Compound & Symmetry & Functional & Result \\
\hline
V$_{2}$ZrN & P4/nmm, tetragonal & PET-MAD-S 1.6 (machine-learned potential) & modulus of rigidity (Hill average) 69.85 GPa; polycrystalline Young's modulus (Hill) 187.2 GPa; elastic constant C$_{11}$ 334.6 GPa; elastic constant C$_{12}$ 155.8 GPa; elastic constant C$_{13}$ 121.5 GPa; elastic constant C$_{33}$ 297.3 GPa \\
HfVSi2O7 & C2 & HISS & modulus of rigidity (Hill average) 82.73 GPa; polycrystalline Young's modulus (Hill) 213.7 GPa; highest spin moment of any atom 2.460 μB; Poisson's ratio (Hill) 0.291; polycrystalline longitudinal sound velocity 7.358 km/s; v$_{t}$ (polycrystal) 3.993 km/s \\
VPdGa2 & P4/mmm & PET-OMat-S (machine-learned potential) & modulus of rigidity (Hill average) 43.51 GPa; polycrystalline Young's modulus (Hill) 118.0 GPa; elastic constant C$_{11}$ 226.2 GPa; elastic constant C$_{12}$ 57.92 GPa; elastic constant C$_{13}$ 122.3 GPa; elastic constant C$_{33}$ 172.4 GPa \\
SrB$_{2}$O$_{4}$ & Cccm, orthorhombic & SevenNet-l3i5 (machine-learned potential) & modulus of rigidity (Hill average) 51.29 GPa; polycrystalline Young's modulus (Hill) 128.9 GPa; Poisson's ratio (Hill) 0.257; polycrystalline longitudinal sound velocity 6.500 km/s; v$_{t}$ (polycrystal) 3.719 km/s; θ$_{D}$^el 551.8 K \\
AlSc$_{3}$Mg$_{2}$O$_{8}$ & R-3m, rhombohedral & GGA-PBEsol & modulus of rigidity (Hill average) 78.79 GPa; polycrystalline Young's modulus (Hill) 203.0 GPa; highest Γ-point phonon frequency of the simulation cell 651.2 cm⁻¹; ΔH$_{mix}$ relative to MgAl$_{2}$O$_{4}$ (Fd-3m) and MgSc$_{2}$O$_{4}$ (Fd-3m) 36.75 meV atom⁻¹; Poisson's ratio (Hill) 0.288; polycrystalline longitudinal sound velocity 8.636 km/s \\
WSi3C4 & Amm2 & MACE-MPA-0 (machine-learned potential) & modulus of rigidity (Hill average) 99.61 GPa; polycrystalline Young's modulus (Hill) 255.8 GPa; Poisson's ratio (Hill) 0.284; polycrystalline longitudinal sound velocity 7.517 km/s; v$_{t}$ (polycrystal) 4.130 km/s; θ$_{D}$^el 612.0 K \\
Ga$_{5}$AgS$_{4}$Se$_{4}$ & P-42m, tetragonal & PET-OMat-S (machine-learned potential) & modulus of rigidity (Hill average) 15.50 GPa; polycrystalline Young's modulus (Hill) 39.69 GPa; elastic constant C$_{11}$ 56.09 GPa; elastic constant C$_{12}$ 34.85 GPa; elastic constant C$_{13}$ 19.78 GPa; elastic constant C$_{33}$ 31.14 GPa \\
NaLiTa2S4 & P-3m1 & PET-OMAD-S (machine-learned potential) & modulus of rigidity (Hill average) 51.84 GPa; polycrystalline Young's modulus (Hill) 128.3 GPa; elastic constant C$_{11}$ 178.5 GPa; elastic constant C$_{12}$ 63.55 GPa; elastic constant C$_{13}$ 35.00 GPa; elastic constant C$_{33}$ 126.7 GPa \\
SnSc$_{2}$MgN$_{4}$ & I-42m, tetragonal & PET-OMat-S+D3(BJ) (machine-learned potential) & modulus of rigidity (Hill average) 48.17 GPa; polycrystalline Young's modulus (Hill) 128.8 GPa; elastic constant C$_{11}$ 166.5 GPa; elastic constant C$_{12}$ 113.7 GPa; elastic constant C$_{13}$ 111.3 GPa; elastic constant C$_{33}$ 175.2 GPa \\
In$_{3}$CuN$_{2}$S$_{2}$ & P-4m2, tetragonal & SevenNet-l3i5 (machine-learned potential) & modulus of rigidity (Hill average) 32.77 GPa; polycrystalline Young's modulus (Hill) 88.07 GPa; elastic constant C$_{11}$ 148.2 GPa; elastic constant C$_{12}$ 54.12 GPa; elastic constant C$_{13}$ 80.49 GPa; elastic constant C$_{33}$ 118.3 GPa \\
VRbOBr$_{2}$Cl$_{2}$ & C2, monoclinic & SOGGA & modulus of rigidity (Hill average) 3.87 GPa; polycrystalline Young's modulus (Hill) 9.74 GPa; highest Γ-point phonon frequency of the simulation cell 1040 cm⁻¹; ΔH$_{mix}$ relative to RbVOBr$_{4}$ (C2) and RbVOCl$_{4}$ (C2) 3.470 meV atom⁻¹; Poisson's ratio (Hill) 0.261; polycrystalline longitudinal sound velocity 1.886 km/s \\
Al$_{2}$BP$_{2}$As & P3m1, trigonal & PET-MAD-S 1.6+D3(BJ) (machine-learned potential) & modulus of rigidity (Hill average) 60.82 GPa; polycrystalline Young's modulus (Hill) 150.3 GPa; elastic constant C$_{11}$ 174.7 GPa; elastic constant C$_{12}$ 50.91 GPa; elastic constant C$_{13}$ 44.85 GPa; elastic constant C$_{33}$ 226.7 GPa \\
PtHf$_{2}$Se$_{3}$Te$_{3}$ & Cm, monoclinic & rVV10 & modulus of rigidity (Hill average) 18.76 GPa; polycrystalline Young's modulus (Hill) 46.92 GPa; Poisson's ratio (Hill) 0.251 \\
PbSn$_{2}$Ta$_{3}$Se$_{6}$ & P-62m, hexagonal & PET-MAD-S 1.6 (machine-learned potential) & modulus of rigidity (Hill average) 21.79 GPa; polycrystalline Young's modulus (Hill) 57.80 GPa; highest Γ-point phonon frequency of the simulation cell 255.7 cm⁻¹; ΔH$_{mix}$ relative to TaSnSe$_{2}$ (P-6m2) and TaPbSe$_{2}$ (P-6m2) -1.393 meV atom⁻¹; Poisson's ratio (Hill) 0.327 \\
Mn$_{2}$ScSi$_{2}$ & I4/mmm, tetragonal & MACE-MPA-0 (machine-learned potential) & modulus of rigidity (Hill average) 70.41 GPa; polycrystalline Young's modulus (Hill) 175.1 GPa; elastic constant C$_{11}$ 162.8 GPa; elastic constant C$_{12}$ 86.81 GPa; elastic constant C$_{13}$ 71.64 GPa; elastic constant C$_{33}$ 248.4 GPa \\
MgZrCu & P4/nmm & PET-OMat-S (machine-learned potential) & modulus of rigidity (Hill average) 38.17 GPa; polycrystalline Young's modulus (Hill) 95.94 GPa; elastic constant C$_{11}$ 116.3 GPa; elastic constant C$_{12}$ 38.96 GPa; elastic constant C$_{13}$ 46.46 GPa; elastic constant C$_{33}$ 95.94 GPa \\